First-principles data

formula & space group & system & method & wave-like tunneling fraction of the lattice thermal conductivity at room temperature from the Boltzmann transport equation in r2SCAN with the mass of one element altered [%] & four-phonon contribution to the total scattering rate of heat-carrying phonons at room temperature with one element's mass modified (BTE, r2SCAN) [%] & phonon MFP at 50% κL accumulation at room temperature from the r2SCAN BTE with the atomic mass of one element modified [nm] & κL along a at room temperature (BTE, r2SCAN, one element's mass modified) [W m-1 K-1] & phonon thermal conductivity along the b axis at room temperature from r²SCAN Boltzmann transport calculations with the mass of one atomic species modified [W m-1 K-1] & r²SCAN Boltzmann transport lattice thermal conductivity κ_lat along c at room temperature with an artificial mass for one element [W m-1 K-1] \\
\hline
chalcopyrite-type zinc silicon phosphide & - & temperature: 300, mass of: Si, mass: 65.4 & Boltzmann equation in r2SCAN, with Si's mass set to 65.4 & 0.43 & 7.0 & 550.9 & 38.82 & 38.82 & 39.43 \\
NaCuTiS3 & Pnma & temperature: 300, mass of: Na, mass: 204.4 & Boltzmann equation in r2SCAN+rVV10, with Na's mass set to 204.4 & 20.00 & 17.0 & 3.3 & 0.54 & 2.43 & 0.73 \\